Simulation summary

Q: What does r2SCAN give for a free-standing 0.71 nm thick (100) film of CoSi2 (space group Fm-3m) (5 atomic layers, both faces Si-terminated, with 7.1 O atoms/nm² adsorbed in an ordered layer on the top face, 300 K, current along [011]) (remark: not checked against measurements)?
A: The ballistic conductance normalised to width is 6.08 G₀/nm, the Sharvin conductance per unit cross section GSh/A is 0.665 ×10¹⁵ S/m², the ballistic G/A as a fraction of the bulk value is 0.832, the fraction of bulk conductivity at the same constant scattering time is 0.523 and the ballistic conductance normalized to the clean-film value in the same crystallographic direction is 0.848.

Task: estimate the r²SCAN-D4//ωB97X-D3(BJ) result for the gas-phase ion-pair formation e⁻ + IrCp(CO)(SMe2) → IrCp(SMe2)⁻ + CO⁺ + e⁻ (remark: not checked against measurements).
Answer: 0 K thermochemical limit for the reaction 16.32 eV

Task: estimate the harmonic transition-state theory on rev-vdW-DF2 result for the splitting of SiCl2CH3* into CH3* and SiCl2* on the NbSi2(10-12) surface with silicon as the outermost layer (remark: this method missed its lab check on barriers).
Answer: log₁₀ of the forward rate constant kf (s⁻¹) at 200 °C 2.3, log₁₀ of the forward rate constant kf (s⁻¹) at 300 °C 4.1, log₁₀ of the forward rate constant kf (s⁻¹) at 400 °C 5.3 and 300 °C reverse rate constant per site at unit coverages, log10(k/s⁻¹) 3.4

Task: estimate the B2GP-PLYP-D3(BJ)//ωB97X-D3(BJ) result for gaseous Mo(NtBu)2(NH2) (name: amidobis(tert-butylimido)molybdenum) (remark: not checked against measurements; spin-contaminated).
Answer: vertical detachment energy (VDE) of the anion 1.13 eV

Q: What does rev-vdW-DF2 give for the reaction WOF4* + H* → WOF3* + HF* on W(110) (remark: the saddle is only one stage's, and another may be higher; a lower path, on which other bonds change too, may exist; DFT didn't follow the whole path)?
A: The W-F separation at the saddle point for the dissociating bond is 2.18 Å, the forming F-H bond distance at the TS is 1.16 Å, the abs(ν_imag) at the TS, rigid slab is 792 1/cm, the net charge on the adsorbate at the saddle point (Bader partitioning) is -1.72 e and the E_ZPE(TS) − E_ZPE(IS) is -0.08 eV.

Task: estimate the ωB97X-D3(BJ) result for gaseous SeHBr (name: bromohydridoselenium).
Answer: energy of zero-point vibrations 0.223 eV

Task: estimate the B2GP-PLYP-D3(BJ)//ωB97X-D3(BJ) result for gaseous VO(NH2) (name: amidooxovanadium) (remark: the singlet is spin-contaminated, so the true gap is probably about twice this).
Answer: ΔE_elec(singlet − triplet) 0.32 eV

Q: What does HSE06 give for substitutional aluminum on the germanium site in GeSi3 (space group P-4m2) (an ordered alloy)?
A: The Al–Si nearest-neighbour bond length for charge 0 is 2.41 Å and the Al displacement from the ideal lattice site, charge state 0 is 0.02 Å.

Task: estimate the HSE06 on r²SCAN geometries result for a recoiling Si atom in SiGe (space group F-43m) (bonded to 4 Ge, 144-atom cell at 0 K, kicked along [-1 -0.72 0.65], 11° from pointing at a bonded neighbour, on a line that passes 0.5 Å from the Ge atom 2.4 Å ahead, one trajectory after a recoil of 20.6 eV) (remark: not checked against measurements).
Answer: trajectory's peak potential energy above that of the defect-free crystal 16.84 eV

Task: estimate the rev-vdW-DF2 result for IrCl(CO)3 adsorbed on Al/Ir-terminated IrAl(110) (remark: some starts fell apart, so it may be short-lived).
Answer: change in zero-point energy upon adsorption -0.01 eV, total net Bader charge summed over the adsorbate atoms -1.52 e, adsorption-induced work function change at a coverage of one adsorbate per 1.02 nm² 0.42 eV and highest unscaled harmonic adsorbate frequency ω_max 2020 1/cm

Q: What does CCSD(T)//PBE0-D3(BJ) give for the gas-phase reaction Ru(CO)4(N2) → Ru(CO)4 + N2?
A: The reaction enthalpy for bond cleavage at 298 K is 27.4 kJ/mol.

Q: What does PBEsol on r²SCAN+rVV10 geometries give for (Al, Ta) co-doped rutile TiO2 with 1 Al and 1 Ta on Ti sites in 8 formula units (lowest arrangement found, (001) film at 0% biaxial strain, space group Cm, the ideal rutile cell's axes a ≤ b) (remark: this method missed its lab check)?
A: The electronic dielectric constant along a is 6.50, the bb component of the electronic dielectric tensor is 6.50 and the optical permittivity ε∞ along c is 7.51.

Task: estimate the r²SCAN-D4/SMD//B3LYP-D4 result for Si–N bond cleavage in Si(NH2)3-NHSiH3 (a silicon nitride cluster model) by OH⁻ with N(CH3)4⁺ in aqueous solution (3 further explicit waters, etchant at 1 mol/L, its parts already together, associative path) (remark: this method missed its lab check; ωB97M-V's Si-N barriers are far below those from measured etch rates).
Answer: Gibbs free energy barrier at 25 °C (largest rise from the reactants or any preceding minimum) 69.3 kJ/mol and log10 of the reaction rate per bond in 1/s from the Eyring equation at 25 °C with the preassociated etchant complex at 1 M 0.6

Task: estimate the PBE0-D3(BJ)//ωB97X-D3(BJ) result for the reaction As(SiH3)3(g) → As(SiH3)2(g) + SiH3(g) (remark: not checked against measurements).
Answer: BDE at 0 K 2.84 eV

Task: estimate the HSE06 ΔSCF on r²SCAN+rVV10 geometries result for an N atom (bonded to 2 C and Mo; accepting an H bond from O; one of 2 alike) of intact adsorbed Mo(NMe2)4 on OH-terminated amorphous Al2O3 (7.2 OH nm⁻²) (coverage 0.90 per nm²) (remark: not checked against measurements; one small patch, and a learned potential made the glass; the surface is metastable, as it has a lower form; at best metastable, as a reacted form is lower).
Answer: core-level N 1s binding-energy shift (relative to N bonded to 2 C and Mo in gaseous Mo(NMe2)4) 0.27 eV

Task: estimate the r²SCAN-D4//ωB97X-D3(BJ) result for the gas-phase dissociative electron attachment e⁻ + Ru(allyl)Cl(CO)2 → Ru(allyl)Cl(CO)⁻ + CO (remark: not checked against measurements).
Answer: 0 K thermochemical limit for the reaction -0.26 eV